First-principles data

formula	system	functional	(σxx + σyy)/2 with z along the plane normal, tensile positive [GPa]
wurtzite-structure GaN with 8.33% of its cation sites occupied by In	film orientation (0001), 0% biaxial strain, Ga44In4N48 simulation cell, one quasi-random structure	r2SCAN+rVV10	-0.1